Calculated properties

Crystal	Space group	Case	experiment	Method	Remark	Net magnetic moment [μB per atom]
Fe3PdPt2	-	thin film exposing the (101) face, about 10 Å thick ({301} on the underlying tetragonal axes)	-	LDA	-	1.63
Cu3VZr2	R-3m, no. 166	-	-	optB88-vdW	-	0.17
CaCl4Mn	P2/m, no. 10	two-dimensional crystal, 2 layers	-	HSE06	-	0.83
GdKNaO5Ta	P4/nmm, no. 129	(100) slab, 8.5 Å film	-	HISS	-	0.78
Co2Ni5Pd4	C2/m, no. 12	-	-	PBEsol	-	0.75
hexagonal Mn3Ge	P63/mmc	-	Mn3Ge (D0_22, I4/mmm): saturation moment per atom 0.23 μB (298 K, composition Mn3.4Ge)	HSE06	-	3.17
Rh3Ta	-	thin film exposing the (0001) face, about 11 Å thick, with Co for the outermost Rh	-	r²SCAN	-	0.42
CrCo2	Cmcm	(010) surface, 6.4 Å film	-	AM05	-	0.42
GeSi2Ti2V	Cmmm, no. 65	(010) slab, 6.4 Å film	-	PBEsol	-	0.08
NiO8Re2	P-3m1, no. 164	two-dimensional crystal, 1 layer	-	HISS	-	0.18
La2FePdO6	R-3	(11-20) surface, 11.3 Å film	-	PBEsol	not the ground state	0.40
FeIrLaSi2	I-4m2, no. 119	(100) slab, 6.1 Å film	-	PBEsol	doubtful	0.23
CuMoO4-III	-	-	-	TM	not the ground state	0.17
Cu3Ni2Pt	R-3m, no. 166	(0001) slab, 12.5 Å film	-	r²SCAN	-	0.25
Nb8Ta	-	thin film exposing the (100) face, about 10 Å thick, with Cr for the outermost Nb	-	HSE06	-	0.88
NbNi8	I4/mmm, no. 139	(100) slab, 3.7 Å film	-	optB86b-vdW+SOC	-	0.36
Nb4MnRuIr6	C2/m	-	-	PBEsol	doubtful: it relaxed to a cell whose proportions differ from the given one's by over 8%	0.08
GdSe2Tl	R-3m, no. 166	(11-20) slab, 8.3 Å film	-	PBEsol	-	1.75
AlMnTe4	P2/m, no. 10	two-dimensional crystal, 2 layers	-	HSE06	-	0.46
BaIrO6Sb	P312, no. 149	(11-20) slab, 10.6 Å film	-	HSE06	-	0.11
GeI6Mn2	P-31m, no. 162	two-dimensional crystal, 2 layers	-	r2SCAN+rVV10	not the ground state	1.11
Fe3Al	P63/mmc	(0001) surface, 10.3 Å film	-	PBEsol	-	1.67
Ag2CoF6Pd	P-1, no. 2	(110) slab, 9.6 Å film	-	PBEsol	-	0.30
Pd2Pt2Sn	-	thin film exposing the (100) face, about 9 Å thick ({100} on the underlying tetragonal axes), with Ni for the outermost Pd	-	vdW-DF-C09	-	0.09
Fe2NiPt	I4/mmm, no. 139	(100) slab, 3.6 Å film	-	r²SCAN	-	1.91
Sr2CoOsO6	I4/m	(100) surface, 11.0 Å film	-	r²SCAN	doubtful	0.39
FeOPdTe	P4/nmm, no. 129	-	-	rMS-RPBEl	-	0.86
Fe2MnNi3Pd3	R32, no. 155	-	-	PBEsol	-	1.35
CaMnOS	Cmc2_1, no. 36	-	-	r²SCAN	not the ground state	1.25
Br6K2V	-	thin film exposing the (111) face, about 12 Å thick (on the ordered crystal's own axes), with Rb for the outermost K	-	HSE12s	-	0.11
Fe5Co2Pt2Ni	P4mm	(110) surface, 5.7 Å film	-	HSE06	-	2.14
Np2Ni2In	P4/mbm	(100) surface, 10.5 Å film	-	PBEsol	not the ground state	1.52